[DFT-PBEsol] SrHfNi2Sb2 in R3m, -2% uniaxial strain along [1-100]: density of states within about 0.2 eV of the Fermi level = 0.257 states/eV per atom, energy relative to the unstrained cell = 3.475 meV/atom, uniaxial stress, positive in tension = -2.451 GPa